Calculated properties

With HSE06, we obtain for GaZr4B (space group P4/mcc) a calculated band gap Eg of 0.00 eV.
With r2SCAN+D3(BJ), we obtain for Sn2S3Se (space group Fmm2) (12 GPa) a calculated band gap Eg of 0.00 eV.
With HSE06+D3(BJ), we obtain for CS2 (space group Cmce) (3 GPa) a calculated band gap Eg of 3.13 eV.
Calculations on Al3Zn3Ta2 (space group Pmmm) with r2SCAN yield a calculated band gap Eg of 0.00 eV.
With HSE06, we obtain for Ge3Sc2Se3Te3 (space group R3m) ((0001)-plane biaxial strain: +3.6%) a calculated band gap Eg of 0.00 eV.
Calculations on GaCuTeS (space group Cc) (ε_biax = +2% in the (001) plane, all other strains zero) with HSE06 yield a calculated band gap Eg of 1.52 eV.
With HSE06, we obtain for TiCaF6 (space group Fm-3m) ((001)-plane biaxial strain: +1%) a calculated band gap Eg of 7.00 eV.
With HSE06, we obtain for Y3GaN4 (space group C2/m) a calculated band gap Eg of 1.76 eV.
Calculations on C8H6O4S2W (space group P-1) (at 1 GPa) with HSE06+D3 yield a calculated band gap Eg of 2.49 eV.
Calculations on MgPt4PdSb (space group P4/mmm) with HSE12s yield a calculated band gap Eg of 0.00 eV.
Calculations on Ni2Si (space group Fm-3m) with GW (G₀W₀@PBEsol) yield a calculated band gap Eg of 0.00 eV. Measurements on Ni2Si (Pnma) find a band gap of 0 eV (metallic, no gap).
Calculations on TiIr2Ga (space group I4/mmm) (-2% uniaxial strain along [001]) with HSE06 yield a calculated band gap Eg of 0.00 eV.